Computed values

According to vdW-DF2, Cd substituting for Ga in NiGaF6 (R-3) (1 in 4) has a DOS within ~0.4 eV of E_F of 0.212 states/eV per atom, a spin polarization P close to the Fermi level of 89.67 %, a total magnetic moment per cell of 3 Bohr magnetons and a max. atomic spin moment m_s of 0.773 Bohr magnetons.
At the r2SCAN level, a Mg_In center (site 4 of 5) in In5BN3P3 (P3m1) (5% Mg) shows a DOS within ~0.4 eV of E_F of 0.072 states/eV per atom.
According to HSE06, Ta2Mo5C3N4 (P-6m2) has a DOS within ~0.4 eV of E_F of 0.314 states/eV per atom, a shear modulus (VRH average) of 207.7 GPa, a Young's modulus (Voigt–Reuss–Hill average) of 524.9 GPa, a C11 of 668.7 GPa, a C12 of 197.1 GPa and a C13 of 193.8 GPa.
At the r2SCAN level, a C_N center in La6In2N (Fm-3m) (1 in 4) shows a DOS within ~0.4 eV of E_F of 0.924 states/eV per atom.
According to PBEsol, a neutral Vac_U center in UV2 (Fd-3m) (24-atom cell) (remark: doubtful: the average over energy may be far from the value at the Fermi level itself, and can even change the other way) has a DOS within ~0.4 eV of E_F of 1.919 states/eV per atom.
According to r2SCAN, a neutral Ta-on-Nb antisite (site 3 of 4) in Ta4Nb4AsP7 (Cm) (32-atom cell) has a DOS within ~0.4 eV of E_F of 0.181 states/eV per atom.
At the r2SCAN level, a Ga_Ge center (6-fold site) in CuMn2Ge2 (P2/c) (1 in 12) shows a DOS within ~0.4 eV of E_F of 0.461 states/eV per atom, a spin polarization P close to the Fermi level of -15.00 %, a total magnetic moment per cell of 31.25 Bohr magnetons and a max. atomic spin moment m_s of 3.133 Bohr magnetons.
According to r2SCAN, a neutral V_Ge center (site 3 of 3) in La2Rh3ZnGe4 (P-4m2) (30-atom cell) has a DOS within ~0.4 eV of E_F of 0.572 states/eV per atom.
At the r2SCAN level, a K_Ba center in BaMnAl3 (Pm-3m) (1 in 8) shows a DOS within ~0.4 eV of E_F of 0.397 states/eV per atom.
At the PBEsol level, CoV (Pm-3m) shows a DOS within ~0.4 eV of E_F of 1.216 states/eV per atom, a spin polarization P close to the Fermi level of 44.87 % and a max. atomic spin moment m_s of 1.225 Bohr magnetons.
At the HSE06 level, ordered Sr0.5Ca0.5F (R-3m) (remark: doubtful: the average over energy may be far from the value at the Fermi level itself, and can even change the other way) shows a DOS within ~0.4 eV of E_F of 0.233 states/eV per atom.
According to OFR2, an As_Sn center in Ti2NbSn (P42/mmc) (1 in 8) has a DOS within ~0.4 eV of E_F of 1.314 states/eV per atom.